Vashishta (force field) gives 3C-SiC [F4̄3m, no. 216] (uniaxially strained by -2% along [110]) a strain energy per atom of 4.459 meV/atom and a uniaxial normal stress (compression negative) of -6.930 GPa.
MACE-MPA-0 (machine-learned potential) gives intermetallic WMoCuAl₅ [P4/mmm, no. 123] (remark: without LO-TO splitting) a highest Γ-point phonon frequency of 331 cm^-1.